Simulation summary

| crystal | symmetry | method | HSE06 electron DOS mass [mₑ] |
|---|---|---|---|
| Zn₂GeSiN₄ | P2₁, No. 4 | HSE06 with spin-orbit coupling where it matters, at 300 K | 0.29 |
| HfY₂O₅ | Cmcm, No. 63 | HSE06 with spin-orbit coupling where it matters, at 300 K | 0.51 |